Calculated properties

amorphous InGaZnO4 (cooled at 3 K/ps), O atom (bonded to 1 In, 1 Ga and 1 Zn at 1.83 to 2.10 Å) (the lower in coupling of 2 such), defect-free, quenched sample 1 / HSE06 on r2SCAN geometries (remark: such values missed their lab check; a learned potential made the glass) / ¹⁷O NMR quadrupolar coupling parameter C_Q 4.96 MHz
amorphous In-Ga-Zn-O (In:Ga:Zn = 3:1:1), O atom (bonded to 4 In at 2.12 to 2.41 Å), defect-free, melt-quenched sample 2 / HSE06 on r2SCAN geometries (remark: such values missed their lab check; a learned potential made the glass) / ¹⁷O NMR quadrupolar coupling parameter C_Q 3.43 MHz
amorphous In-Ga-Zn oxide (In:Ga:Zn = 1:3:6), O atom (bonded to 1 Ga and 2 Zn; 2.55 Å from the defect) at an O vacancy holding one H (charge -1; as H on metal; the missing O was bonded to 2 Ga and 1 Zn; nearest metals Ga at 1.8 Å, Zn at 2.0 Å, Ga at 2.4 Å, Zn at 2.5 Å and Zn at 3.1 Å) / HSE06 on r2SCAN geometries (remark: such values missed their lab check; a learned potential made the glass; it may ionize in a larger cell; metals trap two of the electrons, and in HSE06 such forms are almost never as stable as charge +1) / ¹⁷O NMR quadrupolar coupling parameter C_Q 5.26 MHz
amorphous In-Ga-Zn oxide (In:Ga:Zn = 1:3:2), O atom (bonded to 1 In and 2 Ga at 1.82 to 2.36 Å), defect-free, quenched sample 4 / LAK on r2SCAN geometries (remark: such values missed their lab check; a learned potential made the glass; the sign means little, as η is near 1) / ¹⁷O NMR quadrupolar coupling parameter C_Q -4.41 MHz
amorphous In-Ga-Zn-O (In:Ga:Zn = 3:1:2), O atom (bonded to 1 Ga and 3 Zn at 1.85 to 2.08 Å), defect-free, melt-quenched sample 3 / r2SCAN with semicore states (remark: such values missed their lab check; a learned potential made the glass) / ¹⁷O NMR quadrupolar coupling parameter C_Q 2.02 MHz
amorphous In-Zn oxide (In:Zn = 1:3), O atom (bonded to 1 In and 3 Zn; 2.70 Å from the defect) at interstitial H (charge +1; as a hydroxyl; nearest metals Zn at 2.3 Å, In at 2.5 Å, Zn at 2.7 Å, Zn at 2.7 Å and Zn at 2.8 Å) / r²SCAN (remark: such values missed their lab check; a learned potential made the glass; includes a lasting rearrangement of the glass) / ¹⁷O NMR quadrupolar coupling parameter C_Q -0.98 MHz / EFG tensor asymmetry 0.40
amorphous In-Ga-Zn oxide (In:Ga:Zn = 2:1:1), O atom (bonded to 2 In, 1 Ga and 1 Zn at 2.03 to 2.22 Å), defect-free, quenched sample 1 / LAK on r2SCAN geometries (remark: such values missed their lab check; a learned potential made the glass) / ¹⁷O NMR quadrupolar coupling parameter C_Q -2.80 MHz
amorphous In-Ga-Zn-O (In:Ga:Zn = 1:1:4), O atom (bonded to 1 In and 3 Zn; 3.80 Å from the defect) at an O vacancy holding two H (charge 0; as two H on metals; the missing O was bonded to 4 Zn; nearest metals Zn at 1.9 Å, Zn at 2.0 Å, Zn at 2.1 Å, Zn at 2.1 Å and Zn at 3.7 Å) / r²SCAN (remark: such values missed their lab check; a learned potential made the glass; includes a lasting rearrangement of the glass) / ¹⁷O NMR quadrupolar coupling parameter C_Q -2.85 MHz / EFG tensor asymmetry 0.72
amorphous In-Ga-Zn-O (In:Ga:Zn = 2:2:1), O atom (bonded to 1 In, 1 Ga and 1 Zn at 1.84 to 2.05 Å) (the lower in coupling of 2 such), defect-free, melt-quenched sample 6 / r2SCAN with semicore states (remark: such values missed their lab check; a learned potential made the glass) / ¹⁷O NMR quadrupolar coupling parameter C_Q 5.27 MHz
amorphous In-Ga-Zn-O (In:Ga:Zn = 1:1:2), O atom (bonded to 4 Zn; 3.39 Å from the defect) at interstitial H (charge +1; as a hydroxyl; nearest metals Ga at 2.3 Å, Zn at 2.4 Å, Zn at 2.5 Å, Zn at 2.6 Å and In at 3.1 Å) / HSE06 on r2SCAN geometries (remark: such values missed their lab check; a learned potential made the glass; the sign means little, as η is near 1) / ¹⁷O NMR quadrupolar coupling parameter C_Q 2.45 MHz
amorphous In-Ga-Zn oxide (In:Ga:Zn = 1:4:1), O atom (bonded to 1 In and 2 Ga; 2.82 Å from the defect) at interstitial H (charge -1; as H on metal; nearest metals Ga at 1.6 Å, Zn at 2.5 Å, Ga at 2.7 Å, In at 2.9 Å and In at 3.3 Å) / HSE06 on r2SCAN geometries (remark: such values missed their lab check; a learned potential made the glass; usually not the lowest form at this charge) / ¹⁷O NMR quadrupolar coupling parameter C_Q 5.59 MHz
amorphous In-Ga-Zn-O (In:Ga:Zn = 5:1:3), O atom (bonded to 3 In; 3.05 Å from the defect) at an O vacancy holding one H (charge +1; as H on metal; the missing O was bonded to 3 In and 1 Zn; nearest metals In at 1.9 Å, In at 2.5 Å, In at 2.5 Å, Zn at 2.6 Å and In at 3.3 Å) / r²SCAN (remark: such values missed their lab check; a learned potential made the glass; includes a lasting rearrangement of the glass) / ¹⁷O NMR quadrupolar coupling parameter C_Q 4.68 MHz / EFG tensor asymmetry 0.65